| Formula | Symmetry | Theory | Distance to the next valence band [eV] |
|---|---|---|---|
| Ba3TeO4Cl2 | Amm2 | r2SCAN | 0.16 |
| Cs3HSe2O8 phase III | - | r2SCAN | 0.00 |